Simulation summary

SbAsSe3 [P21/m, #11] by r²SCAN+rVV10 shifted to the HSE06 gap -> calculated optical absorption onset relative to E_g 0.23 eV, direct absorption onset at α = 10 μm⁻¹ 1.15 eV, α_dir(589 nm) 32 per μm, photovoltaic efficiency limit of a 0.5 μm film from direct optical transitions 14.9 %
CsCo(SO4)2 [P-1, #2] by r²SCAN+U shifted to the HSE06 gap -> calculated optical absorption onset relative to E_g 0.02 eV, direct absorption onset at α = 10 μm⁻¹ 2.88 eV, α_dir(589 nm) 0.00 per μm, photovoltaic efficiency limit of a 0.5 μm film from direct optical transitions 7.9 %
Li3SrOsN3 [R-3, #148] by r²SCAN shifted to the HSE06 gap -> calculated optical absorption onset relative to E_g 0.09 eV, direct absorption onset at α = 10 μm⁻¹ 1.11 eV, α_dir(589 nm) 3.2 per μm, photovoltaic efficiency limit of a 0.5 μm film from direct optical transitions 26.9 %
TlPdPaS3 [Cmcm] by r²SCAN+rVV10 shifted to the HSE06 gap -> calculated optical absorption onset relative to E_g 0.39 eV, direct absorption onset at α = 10 μm⁻¹ 1.86 eV, α_dir(589 nm) 26 per μm, photovoltaic efficiency limit of a 0.5 μm film from direct optical transitions 21.8 %
CsTlTe [C2/m, #12] by r²SCAN+rVV10 shifted to the HSE06 gap -> calculated optical absorption onset relative to E_g 0.20 eV, direct absorption onset at α = 10 μm⁻¹ 2.51 eV, α_dir(589 nm) 5.4 per μm, photovoltaic efficiency limit of a 0.5 μm film from direct optical transitions 21.0 %
Ba4GaIr2O10 [Cmc21] by r²SCAN shifted to the HSE06 gap -> calculated optical absorption onset relative to E_g 0.01 eV, direct absorption onset at α = 10 μm⁻¹ 1.43 eV, α_dir(589 nm) 12 per μm, photovoltaic efficiency limit of a 0.5 μm film from direct optical transitions 31.0 %
Li2PtCl4 [P4/mmm, #123] by r²SCAN shifted to the HSE06 gap -> calculated optical absorption onset relative to E_g 2.61 eV, direct absorption onset at α = 10 μm⁻¹ 5.16 eV, α_dir(589 nm) 0.00 per μm, photovoltaic efficiency limit of a 0.5 μm film from direct optical transitions 0.1 %
TlTbSe2 [R-3m] by r²SCAN+rVV10 shifted to the HSE06 gap (remark: 4f levels left out) -> calculated optical absorption onset relative to E_g 1.02 eV, direct absorption onset at α = 10 μm⁻¹ 3.35 eV, α_dir(589 nm) 0.00 per μm, photovoltaic efficiency limit of a 0.5 μm film from direct optical transitions 4.9 %